First-principles data

| compound | space group | functional | net Bader charge of iridium [e] |
|---|---|---|---|
| YSc2Ir | Pnma | r2SCAN | -3.36 |